Computed values

According to r2SCAN+rVV10, without spin-orbit coupling, averaged at 300 K, over all directions, TlSmS2 [R-3m] has an avg. mh* of 0.36 mₑ. According to r2SCAN, averaged at 300 K, over all directions, 9R-SiC [R3m] has an avg. mh* of 1.07 mₑ. When SiC (6H, P63mc) is measured, the hole mass is 1 m_e. According to r2SCAN+rVV10, averaged at 300 K, Ag3InF6 [R3] has an avg. mh* of 8.41 mₑ. At the r2SCAN, averaged at 300 K, over all directions level, chalcopyrite AlCuS2 [I-42d] shows an avg. mh* of 1.53 mₑ. Experimentally, it has a hole mass of 1.1 m_e (single crystal, heavy holes, topmost valence band V1, from exciton translation mass 1.0-1.3, exciton reflectivity analysis). According to r2SCAN+rVV10, averaged at 300 K, HoVO4 [I41/amd] has an avg. mh* of 4.09 mₑ. According to r2SCAN+rVV10, averaged at 300 K, copper niobium oxide (CuNbO3) [C2/m] has an avg. mh* of 15.00 mₑ. According to a calculation of effective masses (r2SCAN on HSE06's structure, without spin-orbit coupling), calcium scandium aluminum oxide (CaScAl3O7) [P-1] has an avg. mh* of 6.81 mₑ, a hole effective mass in the lightest direction of 4.13 mₑ, a highest hole effective mass in any crystal direction of 15.79 mₑ, a hole density-of-states effective mass of 9.30 mₑ, a separation ΔE between the top valence band and the next lower band at the hole band edge of 0.15 eV and a minimum splitting between the top two valence bands near the VBM of 0.01 eV. At the r2SCAN, without spin-orbit coupling, averaged at 300 K, over all directions level, NbAgKCsS4 [C2/c] shows an avg. mh* of 2.14 mₑ. At the r2SCAN+rVV10, averaged at 300 K level, AlGeAsO6 [P42nm] shows an avg. mh* of 1.39 mₑ. At the r2SCAN, averaged at 300 K, over all directions level, Cd4ZnS5 [R3m] shows an avg. mh* of 1.03 mₑ. According to r2SCAN+rVV10, averaged at 300 K, cristobalite-type BAsO4 has an avg. mh* of 3.04 mₑ. At the r2SCAN+rVV10, without spin-orbit coupling, averaged at 300 K, over all directions level, Ga2S3 [Cmc21] shows an avg. mh* of 1.80 mₑ. According to r2SCAN, averaged at 300 K, over all directions, ZnBeS2 [Pca21] has an avg. mh* of 1.07 mₑ. At the r2SCAN+rVV10, without spin-orbit coupling, averaged at 300 K, over all directions level, AsS3 [P321] shows an avg. mh* of 1.10 mₑ.